First-principles data

According to DFT (PBEsol), Hf5C4O (space group R-3m) has an average DOS within approximately ±0.2 eV of the Fermi level of 0.267 states/eV per atom.